Computed values

amorphous InGaZnO4, In atom (neighbours O at 2.08, 2.09, 2.13, 2.26 and 2.27 Å; nearest metal Zn at 3.10 Å; 2.35 Å from the defect) at an O vacancy (charge +1; the missing O was bonded to 3 In and 1 Zn; nearest metals In at 2.1 Å, In at 2.3 Å, In at 2.4 Å, Zn at 2.4 Å and Zn at 3.0 Å) | HSE06 on r2SCAN geometries (remark: not checked against measurements; a learned potential made the glass; it may ionize in a larger cell; this method's Ga and In couplings were 30 to 70% too small in two measured radicals; the isotropic part lacks core polarization; this form is never the stable one in HSE06) | isotropic ¹¹⁵In HFCC 367 MHz | ¹¹⁵In HFCC (smallest-magnitude principal component) 360 MHz | principal value of A(¹¹⁵In) with the second-largest magnitude 362 MHz | ¹¹⁵In A-tensor principal value (largest by absolute value) 379 MHz